DFT results

gas-phase dissociative ionization e⁻ + Mo(CO)4(NMe3) → Mo(CO)3(NMe3)⁺ + CO + 2 e⁻
functional: B2GP-PLYP-D3(BJ)//ωB97X-D3(BJ)
remark: not checked against measurements
thermochemical threshold energy at 0 K: 8.71 eV